According to PBEsol, AgNaCl$_2$ (space group Pmmm) (superlattice, 3/3 stacking) (remark: doubtful) has a hole eff. mass (directional harmonic avg.) of 1.161 m0.
At the PBEsol level, SnCsClBr$_2$ (space group Pmmm) shows a hole eff. mass (directional harmonic avg.) of 0.352 m0 and a highest Gamma-point phonon wavenumber of the calculated cell of 131.3 1/cm.
At the mBJ level, Ca$_2$Sr$_2$As$_2$O (space group I4/mmm) (superlattice, 1/1 stacking) shows a hole eff. mass (directional harmonic avg.) of 0.479 m0.
At the PBEsol level, Zn$_3$SSe$_2$ (space group I$\bar{4}$m2) shows a hole eff. mass (directional harmonic avg.) of 0.272 m0.
At the r2SCAN level, BiNaTe$_2$ (space group I4$_1$/amd) (remark: doubtful) shows a hole eff. mass (directional harmonic avg.) of 0.723 m0.
At the r2SCAN+rVV10 level, ordered SnS$_{0.25}$Se$_{0.25}$Te$_{0.5}$ (space group Pm) shows a hole eff. mass (directional harmonic avg.) of 0.192 m0.
According to mBJ, SbAsSSeI$_2$ (space group P2$_1$) (superlattice, 2/2 stacking) (remark: doubtful) has a hole eff. mass (directional harmonic avg.) of 0.666 m0.
According to r2SCAN, ordered AlSb$_{0.25}$As$_{0.75}$ (space group P3m1) has a hole eff. mass (directional harmonic avg.) of 0.286 m0.
At the PBEsol level, ordered Mg$_{0.5}$Cd$_{0.5}$Se$_{0.5}$S$_{0.5}$ (space group Pc) (superlattice, 2/2 stacking) (remark: doubtful) shows a hole eff. mass (directional harmonic avg.) of 0.765 m0.
At the PBE+D3 level, tetragonal BaO2 (space group I4/mmm) shows a hole eff. mass (directional harmonic avg.) of 3.021 m0.
According to r2SCAN, ordered Na$_{0.5}$Li$_{0.5}$Te$_{0.5}$Se$_{0.5}$ (space group P3m1) (superlattice, 2/2 stacking) has a hole eff. mass (directional harmonic avg.) of 0.549 m0.
According to PBEsol, MgLa2O4 (space group I4/mmm) has a hole eff. mass (directional harmonic avg.) of 1.749 m0.
At the PBE level, ZrPbO$_3$ (space group P4mm) shows a hole eff. mass (directional harmonic avg.) of 0.572 m0.
According to PBE, Ga$_3$Al$_3$P$_2$As$_2$Sb$_2$ (space group Pm) (superlattice, 1/1 stacking) has a hole eff. mass (directional harmonic avg.) of 0.190 m0.
At the r2SCAN level, AlScLa$_2$O$_6$ (space group P4/mmm) (superlattice, 2/2 stacking) shows a hole eff. mass (directional harmonic avg.) of 0.791 m0.
According to AM05, AuAgO (space group Cmme) (remark: doubtful: it relaxed to a cell whose proportions differ from the given one's by over 8%) has a hole eff. mass (directional harmonic avg.) of 0.251 m0.